Simulation summary

When TiSbTe4 [C2/m] is calculated with r2SCAN+rVV10, the formation energy is -0.42 eV per atom.
We ran r2SCAN on FeCo6Ga5 [#65] and found that its formation energy is -0.19 eV per atom.